Simulation summary

Compound & Space group & Case & Functional & Nearest-neighbor distance averaged over all atoms [Å] & Height difference between the highest and lowest nuclei in the film [Å] & Shortest interatomic distance d$_{min}$ [Å] \\
\hline
(11-20)-oriented cadmium germanium nitride surface & P3m1 & slab thickness = 9.8 Å & DFT-PBEsol & 1.918 & 9.028 & 1.763 \\